Computed values

Formula & Case & Functional & Remark & Result \\
\hline
OH⁻-mediated Si–Ge bond scission in the SiGe model cluster Si(GeH3)2F-GeH3 in water & 3 further explicit waters, etchant at 1 mol/L, associative path & ωB97M-V/C-PCM//B3LYP-D4 & this method missed its lab check; ωB97M-V's barriers for Ge and SiGe are far above those from measured etch rates & Gibbs energy barrier at 25 °C (largest rise from the reactants or any minimum reached first) 28.5 kJ/mol; log10 of the Eyring rate per bond in s⁻¹ (25 °C, 1 mol/L of etchant) 7.8 \\
Si-Si cleavage by OH⁻(aq) in SiGe modeled as the SiH(GeH3)(SiH3)-SiH3 cluster & 3 further explicit waters, etchant at 1 mol/L, associative path & r2SCAN-D4/SMD//B3LYP-D4 & this method missed its lab check & Gibbs energy barrier at 25 °C (largest rise from the reactants or any minimum reached first) 66.6 kJ/mol; log10 of the Eyring rate per bond in s⁻¹ (25 °C, 1 mol/L of etchant) 1.1 \\
the aqueous cleavage of the Ge-O bond of Ge(OH)3-OGeH3 (a cluster model of GeO2) by water & 3 further explicit waters, in pure water, an alternative to the lowest path found, associative path & LC-ωPBE-D3(BJ)/SMD//B3LYP-D4 & this method missed its lab check & Gibbs energy barrier at 25 °C (largest rise from the reactants or any minimum reached first) 68.0 kJ/mol \\
cleavage of the Si–N bond of the silicon nitride cluster model Si(OH)3-NHSi(OH)3 by H3PO4 in aqueous solution & 3 further explicit waters, etchant at 1 mol/L, associative path & LC-ωPBE-D3(BJ)/SMD//B3LYP-D4 & this method missed its lab check; ωB97M-V's Si-N barriers are far below those from measured etch rates & Gibbs energy barrier at 25 °C (largest rise from the reactants or any minimum reached first) 37.1 kJ/mol; log10 of the Eyring rate per bond in s⁻¹ (25 °C, 1 mol/L of etchant) 6.3 \\
NH3-assisted hydrolysis of the Si–N bond in the silicon nitride cluster model Si(OH)3-N(SiH3)2 in aqueous solution & 3 further explicit waters, etchant at 1 mol/L, associative path & ωB97M-V/SMD//B3LYP-D4 & this method missed its lab check; ωB97M-V's Si-N barriers are far below those from measured etch rates & Gibbs energy barrier at 25 °C (largest rise from the reactants or any minimum reached first) 75.0 kJ/mol; log10 of the Eyring rate per bond in s⁻¹ (25 °C, 1 mol/L of etchant) -0.3; log10 of the second-order Eyring rate constant per bond in L mol⁻¹ s⁻¹ (25 °C, dilute limit) -0.3 \\
Si–Si bond cleavage in the silicon cluster model Si(SiH3)2(OH)-SiH3 by HF and acetic acid in aqueous solution & 3 further explicit waters, etchant at 1 mol/L, its parts already together, associative path & LC-ωPBE-D3(BJ)/SMD//B3LYP-D4 & this method missed its lab check & Gibbs energy barrier at 25 °C (largest rise from the reactants or any minimum reached first) 101.4 kJ/mol; log10 of the Eyring rate per bond in s⁻¹ (25 °C, 1 mol/L of preassociated etchant) -5.0 \\
Si-O cleavage by aqueous HF/CH3COOH in a Si(OH)3-OSi(OH)3 cluster representing SiO2 & 3 further explicit waters, etchant at 1 mol/L, its parts already together, an alternative to the lowest path found, associative path & ωB97M-V/C-PCM//B3LYP-D4 & this method missed its lab check & Gibbs energy barrier at 25 °C (largest rise from the reactants or any minimum reached first) 58.4 kJ/mol \\
aqueous Ge-O scission with H2O2 as the etching species (no O-O cleavage, Ge(OH)2F-OGe(OH)3 cluster for GeO2) & 3 further explicit waters, etchant at 1 mol/L, associative path & LC-ωPBE-D3(BJ)/SMD//B3LYP-D4 & this method missed its lab check & Gibbs energy barrier at 25 °C (largest rise from the reactants or any minimum reached first) 46.2 kJ/mol; log10 of the Eyring rate per bond in s⁻¹ (25 °C, 1 mol/L of etchant) 4.7 \\
the aqueous oxidation of the In-P bond of InCl2(H2O)-PH2 (a cluster model of InP) by H2O2 & 3 further explicit waters, etchant at 1 mol/L, an alternative to the lowest path found, multistep oxidation & PBE0-D3(BJ)/SMD//B3LYP-D4 & this method missed its lab check; the metal has fewer neighbors than in many solids, so may react far more easily than its film; the metal may hold too few waters; ωB97M-V's barriers on metals are below measured ones & Gibbs energy barrier at 25 °C (largest rise from the reactants or any minimum reached first) 98.7 kJ/mol \\
aqueous Si–N hydrolysis (cluster: Si(CH3)(NH2)2-NHSiH3, model for: SiCN, reagent: H2O, assisting species: H3PO4) & 3 further explicit waters, etchant at 1 mol/L, an alternative to the lowest path found, associative path & PBE0-D3(BJ)/SMD//B3LYP-D4 & this method missed its lab check; ωB97M-V's Si-N barriers are far below those from measured etch rates & Gibbs energy barrier at 25 °C (largest rise from the reactants or any minimum reached first) 50.3 kJ/mol \\
OH⁻-mediated Ge–Si bond scission in the SiGe model cluster GeF3-SiH3 in water & 3 further explicit waters, etchant at 1 mol/L, associative path & PBE0-D3(BJ)/SMD//B3LYP-D4 & this method missed its lab check; ωB97M-V's barriers for Ge and SiGe are far above those from measured etch rates & Gibbs energy barrier at 25 °C (largest rise from the reactants or any minimum reached first) 147.6 kJ/mol; log10 of the Eyring rate per bond in s⁻¹ (25 °C, 1 mol/L of etchant) -13.1 \\
combined attack of HF(aq) and H3O⁺(aq) that cleaves the Si–N bond in silicon nitride modeled as the cluster Si(NH2)3-N(SiH3)2 & 3 further explicit waters, etchant at 1 mol/L, its parts already together, an alternative to the lowest path found, associative path & DLPNO-CCSD(T)/CBS//B3LYP-D4 plus ωB97M-V/SMD solvation & this method missed its lab check; ωB97M-V's Si-N barriers are far below those from measured etch rates & Gibbs energy barrier at 25 °C (largest rise from the reactants or any minimum reached first) 94.5 kJ/mol \\
hydrolytic scission of the Si–N linkage of Si(NH2)2F-NHSiH3, a molecular model of silicon nitride, facilitated by F⁻ in aqueous medium & 3 further explicit waters, etchant at 1 mol/L, an alternative to the lowest path found, associative path & ωB97M-V/SMD//B3LYP-D4 & this method missed its lab check; ωB97M-V's Si-N barriers are far below those from measured etch rates & Gibbs energy barrier at 25 °C (largest rise from the reactants or any minimum reached first) 75.9 kJ/mol \\
cleavage of the Zn–O bond of the Zn(OH)(H2O)2–OGa(OH)2(H2O) cluster by HCl in aqueous solution (model of In, Ga, Zn or Sn oxide, e.g. IGZO or ITO) & 3 further explicit waters, etchant at 1 mol/L, its parts already together, a path on which the metal first binds the new group & PBE0-D3(BJ)/SMD//B3LYP-D4 & this method missed its lab check; the metal has fewer neighbors than in many solids, so may react far more easily than its film; the metal may hold too few waters; ωB97M-V's barriers on metals are below measured ones; forms with a further bridge, which can be much lower, were left out & Gibbs energy barrier at 25 °C (largest rise from the reactants or any minimum reached first) 31.8 kJ/mol; log10 of the Eyring rate per bond in s⁻¹ (25 °C, 1 mol/L of preassociated etchant) 7.2 \\
aqueous cleavage of the In-O bond of In(OH)2(H2O)-OZn(OH)(H2O)2 (a cluster model of an oxide of In, Ga, Zn or Sn, such as IGZO or ITO) by OH⁻ & 3 further explicit waters, etchant at 1 mol/L, hydrolysis & ωB97M-V/SMD//B3LYP-D4 & this method missed its lab check; the metal has fewer neighbors than in many solids, so may react far more easily than its film; the metal may hold too few waters; ωB97M-V's barriers on metals are below measured ones; forms with a further bridge, which can be much lower, were left out & Gibbs energy barrier at 25 °C (largest rise from the reactants or any minimum reached first) 38.8 kJ/mol; log10 of the Eyring rate per bond in s⁻¹ (25 °C, 1 mol/L of etchant) 6.0 \\
oxidation by aqueous HO2⁻ of the Ge–Ge bond in germanium modeled as a Ge(GeH3)2(OH)–GeH3 cluster & 3 further explicit waters, etchant at 1 mol/L, an alternative to the lowest path found, multistep oxidation & r2SCAN-D4/SMD//B3LYP-D4 & this method missed its lab check; rough, as a constrained structure stands in for a saddle; ωB97M-V's barriers for Ge and SiGe are far above those from measured etch rates & Gibbs energy barrier at 25 °C (largest rise from the reactants or any minimum reached first) 38.5 kJ/mol \\
acid hydrolysis of the Si–O bond in the SiO2 cluster model Si(OSiH3)(OH)F-OSiH3 by aqueous H3O⁺ & 3 further explicit waters, etchant at 1 mol/L, associative path & r2SCAN-D4/SMD//B3LYP-D4 & this method missed its lab check; probably too high, as the hydronium must stay beside the bond & Gibbs energy barrier at 25 °C (largest rise from the reactants or any minimum reached first) 77.5 kJ/mol; log10 of the Eyring rate per bond in s⁻¹ (25 °C, 1 mol/L of etchant) -0.8 \\
the aqueous cleavage of the Si-Si bond of Si(SiH3)F2-SiH3 (a cluster model of silicon) by HF with HCl & 3 further explicit waters, etchant at 1 mol/L, its parts already together, associative path & ωB97M-V/C-PCM//B3LYP-D4 & this method missed its lab check & Gibbs energy barrier at 25 °C (largest rise from the reactants or any minimum reached first) 129.6 kJ/mol; log10 of the Eyring rate per bond in s⁻¹ (25 °C, 1 mol/L of preassociated etchant) -9.9 \\
aqueous-phase Si–C scission by HF in the Si(OH)3-CH2SiH3 cluster model of SiC or SiCO & 1 further explicit water, etchant at 1 mol/L, dissociative path & r2SCAN-D4/SMD//B3LYP-D4 & this method missed its lab check & Gibbs energy barrier at 25 °C (largest rise from the reactants or any minimum reached first) 144.1 kJ/mol; log10 of the Eyring rate per bond in s⁻¹ (25 °C, 1 mol/L of etchant) -12.5 \\
F⁻-induced Si–H bond scission in the SiGe model cluster SiH(GeH3)F–H in water & 3 further explicit waters, etchant at 1 mol/L, associative path & ωB97M-V/SMD//B3LYP-D4 & this method missed its lab check & Gibbs energy barrier at 25 °C (largest rise from the reactants or any minimum reached first) 95.5 kJ/mol; log10 of the Eyring rate per bond in s⁻¹ (25 °C, 1 mol/L of etchant) -3.9; log10 of the second-order Eyring rate constant per bond in L mol⁻¹ s⁻¹ (25 °C, dilute limit) -3.8 \\
reaction in which H2PO4⁻ helps water split the Si–N bond of the silicon nitride model fragment Si(NH2)2F-NHSiH3 in an aqueous medium & 3 further explicit waters, etchant at 1 mol/L, associative path & ωB97M-V/SMD//B3LYP-D4 & this method missed its lab check; ωB97M-V's Si-N barriers are far below those from measured etch rates & Gibbs energy barrier at 25 °C (largest rise from the reactants or any minimum reached first) 37.9 kJ/mol; log10 of the Eyring rate per bond in s⁻¹ (25 °C, 1 mol/L of etchant) 6.2; log10 of the second-order Eyring rate constant per bond in L mol⁻¹ s⁻¹ (25 °C, dilute limit) 6.2 \\
the aqueous cleavage of the Si-O bond of Si(OH)3-OAs(OH)2 (a cluster model of arsenic-doped oxide) by HF & 3 further explicit waters, etchant at 1 mol/L, associative path & LC-ωPBE-D3(BJ)/SMD//B3LYP-D4 & this method missed its lab check & Gibbs energy barrier at 25 °C (largest rise from the reactants or any minimum reached first) 50.4 kJ/mol; log10 of the Eyring rate per bond in s⁻¹ (25 °C, 1 mol/L of etchant) 4.0 \\
Si–O bond cleavage in SiH3–OSiH3 (hydrogen silsesquioxane cluster model) by F⁻ in aqueous solution & 3 further explicit waters, etchant at 1 mol/L, associative path & LC-ωPBE-D3(BJ)/SMD//B3LYP-D4 & this method missed its lab check; rough, as its top isn't a saddle & Gibbs energy barrier at 25 °C (largest rise from the reactants or any minimum reached first) 75.0 kJ/mol; log10 of the Eyring rate per bond in s⁻¹ (25 °C, 1 mol/L of etchant) -0.3 \\
aqueous cleavage of the Si-Si bond of Si(OH)3-SiH2BH3⁻ (a cluster model of boron-doped silicon) by F⁻ & 3 further explicit waters, etchant at 1 mol/L, associative path & LC-ωPBE-D3(BJ)/SMD//B3LYP-D4 & this method missed its lab check; continuum solvation is poor at so high a charge & Gibbs energy barrier at 25 °C (largest rise from the reactants or any minimum reached first) 135.7 kJ/mol; log10 of the Eyring rate per bond in s⁻¹ (25 °C, 1 mol/L of etchant) -11.0 \\